DFT results

Crystal	Symmetry	Case	Functional	Remark	Result
YInN2	Pmn2_1	-	TASK	doubtful	mh* (harmonic average over directions) 1.536 mₑ
SrMgAsO4F	C2/c	-	r2SCAN	-	conduction-band effective mass 0.47 mₑ
WNi8	I4/mmm	-	PBEsol	-	mean density of states in a window of roughly ±0.2 eV centred on EF 1.216 states/eV per atom; Voigt–Reuss–Hill shear modulus 103.4 GPa; Young's modulus (Voigt–Reuss–Hill average) 272.4 GPa; C11 420.2 GPa; C12 116.4 GPa; C13 208.2 GPa
Lu2OSeF2	R-3m	-2% biaxial strain in the (11-20) plane	HSE12+SOC	-	theoretical band gap Eg 4.11 eV
ordered Na0.5K0.5CdAs	P4mm	-	r2SCAN	doubtful	mh* (harmonic average over directions) 0.157 mₑ
ordered Cd0.25Zn0.75Se	P-4m2	under biaxial strain of -0.75% in the (110) plane	HSE06	-	min. optical phonon freq. at Γ (imag. as negative) 46.84 cm^-1
ordered InP0.2As0.8	I-4m2	under biaxial strain of +2.4% in the (001) plane	r2SCAN	without LO-TO splitting	highest Γ-point phonon frequency 293 cm^-1
Cu8PdPt	P4/m	using the Ir8PdPt cell parameters	r2SCAN	-	average distance from each atom to its closest neighbor 2.699 Å; avg. NN distance at the Cu site (12 neighbors) 2.727 Å
TiW2Nb3C3	R3	-	HSE06	-	theoretical band gap Eg 0.00 eV
CuBC4N4	P-43m	under biaxial strain of -0.8% in the (001) plane	r2SCAN	without LO-TO splitting	highest Γ-point phonon frequency 2316 cm^-1
Zn4SSe2Te	Cmmm	-	HSE06	-	average volume per atom 19.4 Å³ per atom
RbKAuBi	P2_1/m	-	PET-OMAD-S (machine-learned potential)	-	min. optical phonon freq. at Γ (imag. as negative) 11.40 cm^-1